According to PBE0@PBE, a (001)-oriented rock-salt ZnO surface (8.5 Å thick) has an ionization potential (IP) of 6.93 eV. Experiment gives ZnO (P63mc) an ionisation energy of 7.92 eV. According to HSE06, a Si$_\text{Bi}$ center in a sheet of BiSbTe$_3$ (doped with 12.5% silicon) has an ionization potential (IP) of 5.36 eV. At the PBEsol level, a neutral V$_\text{O}$ center in a sheet of SnO (simulation box of 36 atoms) shows a distance between the outermost atomic planes of 2.480 Å, an average displacement of first-nearest-neighbor atoms away from the defect site of -0.102 Å and a maximum displacement of a host atom from its unrelaxed position of 0.330 Å. According to MACE-MPA-0 (machine-learned potential), monoclinic Fe$_2$CoPt$_2$Ni$_3$ (space group C2/m) has a Voigt–Reuss–Hill shear modulus of 99.00 GPa and a Hill-averaged Young's modulus of 256.7 GPa. At the r²SCAN+D3(BJ) level, a (100)-oriented orthorhombic Cd$_3$SeS$_2$ surface (space group Imm2) (10.4 Å thick) shows an ionization potential (IP) of 6.12 eV. At the r2SCAN level, a free-standing 2D crystal of rhombohedral MoS$_2$ (layer count 1) shows a conduction-band effective mass of 0.46 m0. According to EAM (force field), a (11-20)-oriented L1₁-ordered PtCu surface (6.8 Å thick) has a specific surface energy of 2.61 J/m2. At the LDA level, a (110)-oriented CsCl-type VMn surface (4.1 Å thick) (remark: doubtful) shows a computed energy band gap of 0.00 eV. According to PET-OMat-S+D3(BJ) (machine-learned potential), a neutral V$_\text{Te}$ center (next to 3 Ga) in hexagonal InGaTe$_2$ (space group P-6m2) (32-atom simulation cell, with respect to the elemental phases) has an energy of formation of 2.20 eV. At the PBEsol level, the (11-20) surface of SrZrO2 (space group R3m) (3.6 Å film) shows a specific surface energy of 0.50 J/m2. At the PBE level, a (010)-oriented orthorhombic CoFe surface (space group Cmme) (8.1 Å thick) shows a magnetic moment per atom of 2.21 μB/atom. At the AM05 level, a (100)-oriented tetragonal AgCuIn$_4$ surface (space group I422) (10.2 Å thick) shows a workfunction of 3.70 eV.